r²SCAN+rVV10+SOC run on Mg5CdS6 (010) [C2/m, No. 12], 16.6 Å film finished: ionization potential (IP) = 5.15 eV
HSE06 run on SrB2C2 (100) [I4/mcm, No. 140], 10.8 Å film finished: ionization potential (IP) = 4.81 eV